Crystal	Space group	Case	Functional	Remark	Result
grain-boundary diffusion of H along the (10-12)[1-210] symmetric tilt boundary of hcp Ru	-	-	DFT (r2SCAN)	this method missed its lab check	interstitial H migration energy along [1-210] 0.29 eV; interstitial H migration energy along [10-1-1] 0.76 eV
alpha-quartz SiO2	P3221	Hf on Si's site next to interstitial Cu, charge +2, spin 1/2, about C1 symmetry, nucleus: Si with 4 O at 1.57 to 1.68 Å, 2.77 Å from the atom with the most spin	hybrid DFT (HSE06)	the isotropic part lacks core polarization	²⁹Si principal hyperfine coupling constant (smallest in magnitude) 2.16 MHz; ²⁹Si principal hyperfine coupling constant (intermediate in magnitude) 3.32 MHz; largest-magnitude principal component of A(²⁹Si) 4.07 MHz
alpha-Al2O3	R-3c	Mn on Al's site, charge -1, spin 5/2, about C3 symmetry, nucleus: O with 3 Al at 1.81 to 1.93 Å and 1 Mn at 2.21 Å, 2.21 Å from the atom with the most spin, mean of 3 alike	hybrid DFT (HSE06)	-	oxygen-17 hyperfine interaction tensor eigenvalue closest to zero -6.77 MHz; oxygen-17 hyperfine interaction tensor eigenvalue with the middle absolute value -6.89 MHz; principal component of A(¹⁷O) with the largest absolute value -11.8 MHz; A_iso^core(¹⁷O) 0.90 MHz
m-HfO2(-111) (clean)	-	reaction CCTBA → CO* + C11H10Co2O5* (dissociative adsorption), surface cell area 1.31 nm²	r2SCAN+rVV10	-	ZPE correction to the transition state energy, referenced to the separated reactants -0.09 eV; zero-point vibrational contribution to the energy of reaction, with the separated reactants as the zero of energy and the product as the final state -0.03 eV